| formula | symmetry | theory | Debye characteristic temperature from elastic data [K] |
|---|---|---|---|
| LaScCo2GeSi | Imm2 | DFT (r2SCAN) | 326.1 |
| scandium arsenate | Cmcm | SevenNet-l3i5 (machine-learned potential) | 479.8 |